Computed values

At the DFT-HSE06 level, Dy3CuSnSe7 [P63] (remark: 4f levels left out) shows a calculated band gap of 1.94 eV. According to r²SCANh, monoclinic La₇Cu₁₆FeO₃₂ [C2, #5] has a calculated band gap of 1.16 eV.